Computed values

Pt₂Ta (Immm), neutral missing Ta atom, 27-atom host supercell, Ta-rich regime by TM (remark: doubtful: it includes the strain energy of another functional's geometry) → formation energy 4.07 eV
As₃Nb₄P₃Ta₂ (Cm), neutral P-on-As antisite defect (next to 2 Nb and 4 Ta), 36-atom host supercell, chemical potentials taken from the elemental phases by PET-OMat-S (machine-learned potential) → formation energy -0.69 eV
Pb₆S₂SeTe₃ (C2/m), neutral missing Pb atom (site 2 of 2), 36-atom host supercell, chemical potentials taken from the elemental phases by PET-MAD-S 1.6 (machine-learned potential) → formation energy 1.28 eV
Ti4RhPd (P4/mmm), neutral Rh vacancy, 54-atom cell, from the pure elements by r2SCAN → formation energy 2.78 eV
AlIn₂Sc₃ (P4/mmm), neutral Sc-on-In antisite defect, 24-atom host supercell, chemical potentials taken from the elemental phases by PBEsol → formation energy 0.81 eV
Ge₇S₂SeTe₄ (Cm), neutral Te self-interstitial, 42-atom host supercell, chemical potentials taken from the elemental phases by BEEF-vdW (remark: doubtful: it includes the strain energy of another functional's geometry) → formation energy 3.46 eV
CrCs₂F₆Na (Fm-3m), neutral missing Cr atom, 40-atom host supercell, chemical potentials taken from the elemental phases by r2SCAN+rVV10 (remark: doubtful: the run may have ended in a false, metastable or unconverged electronic or spin state) → formation energy 12.81 eV
LaPd4Zn (Cmmm), neutral Zn vacancy, 36-atom cell, from the pure elements by r2SCAN → formation energy 2.26 eV
AsBaO₅Sc (C2/c), neutral Ba self-interstitial, 32-atom host supercell, chemical potentials taken from the elemental phases by PBEsol → formation energy 0.33 eV
Y2ZnMnO6 (C2/m), neutral O interstitial, 40-atom cell, from the pure elements by PBEsol → formation energy 3.02 eV
I₃Y₂ (C2/m), neutral missing Y atom (9-fold site), 30-atom host supercell, I-rich regime by HSE06+D3(BJ) (remark: doubtful: it includes the strain energy of another functional's geometry) → formation energy -1.69 eV
Al₆BP₇ (R3m), neutral missing Al atom (site 6 of 6), 56-atom host supercell, chemical potentials taken from the elemental phases by MACE-MPA-0+D3(BJ) (machine-learned potential) → formation energy 2.95 eV
Nb₁₄PtV (P4/mmm), neutral Pt-on-Nb antisite defect (site 2 of 5), 32-atom host supercell, chemical potentials taken from the elemental phases by PBEsol → formation energy -1.43 eV
Ge₃La₄ (I-43d), neutral missing La atom, 28-atom host supercell, Ge-rich regime by HSE06 (remark: doubtful: it includes the strain energy of another functional's geometry) → formation energy 2.36 eV
Hf₆In₂N (Fm-3m), neutral missing Hf atom, 36-atom host supercell, chemical potentials taken from the elemental phases by PET-MAD-S 1.6 (machine-learned potential) → formation energy 1.96 eV
In5Ga3Se4S4 (P1), neutral Se vacancy (site 4 of 4), 32-atom cell, from the pure elements by rVV10 → formation energy 1.82 eV